Calculated properties

| Formula | System | Method | Remark | Attractive force drawing SO₃ back to the surface after 19.75 fs [eV/Å] | Attractive force drawing SO₃ back to the surface after 43.72 fs [eV/Å] | Attractive force drawing SO₃ back to the surface after 79.5 fs [eV/Å] | Attractive force drawing SO₃ back to the surface after 118.5 fs [eV/Å] | Attractive force drawing SO₃ back to the surface after 160.49 fs [eV/Å] |
|---|---|---|---|---|---|---|---|---|
| one-layer MoS₂ bearing 5.7 added O atoms per nm² | recoil ejection of SO3 from the surface, kick along the outward normal to the group SO3 as a whole with ligands that it shared with its neighbours, which has 1 S-Mo, 1 S-O and 1 O-Mo bonds to the surface and whose S lies 1.18 Å below the highest atom, 1.40 nm² cell at 0 K, one trajectory after a recoil of 3.903 eV | r2SCAN molecular dynamics | may be off, as the trajectory didn't conserve energy well | 3.77 | 1.12 | 0.26 | 0.11 | 0.09 |